Simulation summary

Ga₂Al₅P₄Sb₃ [R3m], ε_biax = +4.5% in the (112̄0) plane, all other strains zero; PBE0+SOC; total energy per atom referenced to zero strain 49.02 meV/atom; average in-plane stress (σ_xx + σ_yy)/2 (tensile > 0) 6.649 GPa
ordered In₀.₂Al₀.₈Sb [Imm2], -1.5% biaxial strain parallel to (001); DFT-r2SCAN; total energy per atom referenced to zero strain 3.662 meV/atom; average in-plane stress (σ_xx + σ_yy)/2 (tensile > 0) -1.305 GPa
TiZn2Si [C2/m]; BEEF-vdW; average DOS within approximately ±0.4 eV of the Fermi level 0.380 states/eV per atom
Rb₂PbCd₂Te₄ [C2/m], with the lattice vectors of Rb₂PbCd₂Se₄; DFT-r2SCAN (remark: without LO-TO splitting); highest-frequency Γ mode without LO–TO splitting 180 cm⁻¹
KNaTeCl6 [P312]; rMS-RPBEl; atomic volume 36.1 Å³/atom
ordered Ge₀.₂₅Si₀.₇₅ [Cc], +3% [100] uniaxial strain; MS2; theoretical VBM–CBM gap 0.00 eV
Zr₅Pt₃ [P4̄m2]; DFT-HSE06; heat of formation -0.84 eV per atom
MgPb₃Sn₂Te₆ [C2/m], pressure: 8 GPa; PET-OMAD-S (machine-learned potential); atomic volume 27.3 Å³/atom